At the HISS level, F on N's site near the interface of Al2O3 on GaN(0001) (0.4 Å into the GaN from interface 1, the Ga face, (0001), of GaN against Al2O3) (remark: one site in one model; includes a wider rearrangement of the stack; the same calculation in HSE06 missed its lab check) shows a +2/0 trap level above the GaN valence band edge of 2.66 eV and a 0/-2 trap level above the GaN valence band edge of 3.95 eV.